First-principles data

crystal; space group; case; method; r2SCAN phonon-limited temperature coefficient of resistivity α at 300 K with any correction for spin-orbit coupling [% per K]
ordered PtTe0.25Se0.75; Cm, No. 8; spin-orbit: if heavy; Ziman's formula (on r2SCAN's electron-phonon coupling, with PBEsol's spin-orbit correction); 0.351
TaMoCN; Pmm2; spin-orbit: if heavy; Ziman's formula (on r2SCAN's electron-phonon coupling, with PBEsol's spin-orbit correction); 0.505
Pt2HfAl; P63/mmc, No. 194; spin-orbit: if heavy; Ziman's formula (on r2SCAN's electron-phonon coupling, with PBEsol's spin-orbit correction); 0.364
La2BiTe3; P-4m2, No. 115; spin-orbit: if heavy; Ziman's formula (on r2SCAN's electron-phonon coupling, with PBEsol's spin-orbit correction); 0.342